At the HSE06 on r2SCAN+rVV10 geometries level, antipolar orthorhombic (Pbca) ZrO2 with La on 6.25% of the cation sites and compensating vacancies on 1.56% of the O sites, with the dopants filling adjacent cation planes in turn, normal to the polar phase's c axis (unstrained Zr$_{30}$La$_{2}$O$_{63}$ supercell) (remark: not checked against measurements) shows a calculated E$_{g}$ (counting any defect levels) of 4.83 eV.
According to r2SCAN + T-matrix and Boltzmann transport, B incorporated on the N sublattice in w-aluminium nitride (orientationally averaged, 1×10²⁰ cm⁻³ defects in the +4 charge state, B displaced on relaxation into an interstitial–vacancy-like pair, without phonon–carrier scattering) (remark: this method missed its lab check on dopants that give free carriers; the defect's scattering is probably a little low) has a κ$_{L}$ (300 K, boundary MFP 20 nm) of 21.7 W/m·K, a κ$_{L}$ (300 K, boundary MFP 100 nm) of 37.5 W/m·K and a κ$_{L}$ (300 K, boundary MFP 1000 nm) of 61.1 W/m·K.
At the r2SCAN+rVV10 level, tetrakis(ethylmethylamido)hafnium adsorbed on a full inhibitor layer of acetic acid (bound by AcOH → C2H3O2* + ½ H2; 7.6 per nm²), less one molecule per cell, on clean Ru(0001) surface (1.57 nm² supercell) (remark: not checked against measurements) shows a molecular E$_{ads}$, negative for exothermic adsorption of -0.74 eV.
At the r²SCAN level, an O atom (bonded to 4 In; 2.67 Å from the defect) at interstitial H (charge -1; as H on metal; nearest metals In at 2.0 Å, In at 2.0 Å, In at 2.7 Å, In at 3.1 Å and In at 3.2 Å) in amorphous ternary oxide containing indium and zinc in a mole ratio of 5 to 1 (remark: such values missed their lab check; a learned potential made the glass; usually not the lowest form at this charge; includes a lasting rearrangement of the glass) shows a ¹⁷O NMR quadrupolar coupling parameter C_Q of 3.04 MHz and a η$_{Q}$ of 0.42.
According to HSE06 (relaxed in HSE06), a molecule of O$_{2}$ occupying an interstice in an amorphous oxide of In and Ga in the atomic ratio 1:5 (cavity-adjacent position occupied in the 0 charge state by spin-triplet O$_{2}$, both O atoms uncoordinated by metal) (remark: a learned potential made the glass; not checked against measurements, and a related check on crystals missed; one site in one model) has a (0/-) charge transition level below the CBM of 1.10 eV.
According to PBEsol, the layered Ruddlesden-Popper perovskite Ba$_{3}$Ti$_{2}$O$_{7}$ (stress-free, space group Fmm2, the ideal Ruddlesden-Popper cell's axes a ≤ b, single domain at 0 K and fixed strain) (remark: the same calculation in r2SCAN+rVV10 missed its lab check; functionals disagree over twofold along one direction; functionals disagree on how polar it is; the cell is polar, so this may be a frozen ferroelectric's response) has a smallest principal component of the static permittivity tensor of 28.7, an intermediate principal static relative permittivity of 55.0 and a maximum static dielectric eigenvalue ε$_{max}$ of 86.2.
At the LAK on r2SCAN geometries level, an O atom (bonded to 3 Ga; 2.75 Å from the defect) at an O vacancy holding two H (charge 0; as two H on metals; the missing O was bonded to 3 Ga; nearest metals Ga at 1.8 Å, Ga at 1.8 Å, Ga at 2.5 Å, Ga at 3.1 Å and Ga at 3.5 Å) in amorphous Ga2O3 (remark: such values missed their lab check; a learned potential made the glass) shows a ¹⁷O NMR quadrupolar coupling parameter C_Q of 5.96 MHz.
According to B2GP-PLYP-D3(BJ)//ωB97X-D3(BJ), the gas-phase dissociative electron attachment e⁻ + SbCl2(SMe) → SbCl2 + SMe⁻ (remark: not checked against measurements) has a thermodynamic energy threshold E$_{thr}$ at 0 K of 0.81 eV.
According to r2SCAN+rVV10, the band of the antisymmetric Al-O stretch of O bonded to three Al and Hf (mixed with the skeletal bend at Al bonded to six O; one mode per cell) at the reacting site after the step HfCl4 → HfCl3* + Cl* on adsorbate-free α-Al$_{2}$O$_{3}$(0001) (cell area 1.4 nm²) (remark: such values missed their lab check in r2SCAN+rVV10; the product may have lower forms) has a harm. freq. of 799 cm⁻¹.
According to LAK on r2SCAN geometries, a Zn atom (neighbours O at 1.84, 1.85 and 1.93 Å; nearest metal In at 2.95 Å; 3.83 Å from the defect) at interstitial H (charge +1; as a hydroxyl; nearest metals In at 2.6 Å, In at 2.6 Å, Zn at 3.7 Å, Zn at 3.7 Å and Zn at 3.8 Å) in low-density a-InGaZnO$_{4}$ (ρ = 4.75 g/cm³) (remark: such values missed their lab check; a learned potential made the glass) has a ⁶⁷Zn quadrupole coupling constant (C_Q) of 56.5 MHz and a η$_{Q}$ of 0.33.
At the r²SCAN level, the B-H pair (interstitial B and interstitial H) in Cu (Fm-3m) (108-site supercell, 2.73 Å apart, sharing 2 host neighbours, B beside 6 Cu, H beside 6 Cu) (remark: not checked against measurements; the lone B has another site of nearly the same energy) shows an E$_{b}$ (positive if bound) of -0.050 eV.
At the ωB97M-V//ωB97X-D3(BJ) level, the gas-phase dissociation MoEtCl4⁻ → MoEtCl3⁻ + Cl (remark: not checked against measurements) shows a reaction energy for dissociation at 0 K of 3.45 eV.
According to r2SCAN+rVV10, Ce-alloyed polar Pca2₁ ZrO$_{2}$ with Ce on 6.25% of cation sites (film orientation (001), biaxial strain -3%, alloy model: one Zr$_{30}$Ce$_{2}$O$_{64}$ SQS, domain state: single, tensor axes: 1 = long axis, 3 = P direction from the fluorite reference) (remark: not checked against measurements) has a piezoelectric constant e$_{31}$ of -0.56 C m⁻², a piezoelectric constant e$_{32}$ of -2.15 C m⁻², a piezoelectric constant e$_{15}$ of 0.05 C m⁻² and a piezoelectric constant e$_{24}$ of 0.92 C m⁻².
At the r2SCAN-D4//PBE0-D3(BJ) level, the gas-phase reaction VCl4 + HF → VFCl3 + HCl (remark: not checked against measurements; the barrier from the reactants' complex may be much higher) shows an enthalpy of activation, ΔH‡, at T = 298 K for a single step, with separated reactants as the zero of enthalpy of 27.2 kJ/mol.
At the HISS level, a single O vacancy in the near-interface region of an amorphous Al$_{2}$O$_{3}$/($\bar{2}$01)-oriented β-Ga$_{2}$O$_{3}$ structure (1.0 Å into the amorphous Al2O3 from interface 2, total charge +1, reaction: H in the O vacancy → the vacancy + H on a nearby anion) (remark: one path at one site in one model; not checked against measurements) shows an energy barrier from the initial state to the transition state of 3.18 eV, an activation energy for the reverse reaction, E$_{a}$,r of 0.25 eV and a ΔE = E$_{final}$ − E$_{initial}$ of 2.93 eV.
At the RPBE//rev-vdW-DF2 level, the reaction CH3C(CH)CH3* → CH3C(C)CH3* + H* on Rh(111) (remark: not checked against measurements) shows a reaction energy relative to isolated adsorbed species, without coadsorbate interactions of -0.53 eV.